First-principles data

At the r²SCAN level, a free-standing 0.94 nm diameter [110] nanowire of titanium trialuminide (I4/mmm) (D0_22, 24-atom repeat unit (Al₁₈Ti₆)) shows a N_broken/N_bulk for bonds no longer than 3.24 Å in the ideal cut of 28 % and a share of atoms with fewer nearest neighbours than in the bulk (ideal cut) of 75 %. According to r²SCAN, a free-standing 0.48 nm diameter [110] nanowire of ditantalum silicide (I4/mcm) (modeled as a periodic Ta₆Si₄ cell of 10 atoms) has a N_broken/N_bulk for bonds no longer than 3.16 Å in the ideal cut of 49 % and a share of atoms with fewer nearest neighbours than in the bulk (ideal cut) of 100 %. At the r²SCAN level, a free-standing 0.81 nm diameter [100] nanowire of dinickel silicide (Pnma) (modeled as a periodic Ni₁₆Si₈ cell of 24 atoms) shows a N_broken/N_bulk for bonds no longer than 2.78 Å in the ideal cut of 28 % and a share of atoms with fewer nearest neighbours than in the bulk (ideal cut) of 75 %. At the r²SCAN level, a free-standing 0.46 nm diameter [100] nanowire of Nb (Im-3m) (3 atoms per repeat) shows a N_broken/N_bulk for bonds no longer than 3.45 Å in the ideal cut of 62 % and a share of atoms with fewer nearest neighbours than in the bulk (ideal cut) of 100 %. According to r²SCAN, a free-standing 0.76 nm diameter [110] nanowire of PtAl2 (Fm-3m) (11 atoms per repeat, as Al7Pt4) has a N_broken/N_bulk for bonds no longer than 3.07 Å in the ideal cut of 33 % and a share of atoms with fewer nearest neighbours than in the bulk (ideal cut) of 91 %. According to r²SCAN, a free-standing 0.76 nm diameter [100] nanowire of hafnium mononitride (Fm-3m) (modeled as a periodic Hf₉N₉ cell of 18 atoms) has a N_broken/N_bulk for bonds no longer than 2.7 Å in the ideal cut of 22 % and a share of atoms with fewer nearest neighbours than in the bulk (ideal cut) of 89 %.